First-principles data

gas-phase dissociative electron attachment e⁻ + W(iPr)F5 → W(iPr)F4⁻ + F
functional: r2SCAN-D4//ωB97X-D3(BJ)
remark: not checked against measurements
0 K thermochemical threshold energy: 2.97 eV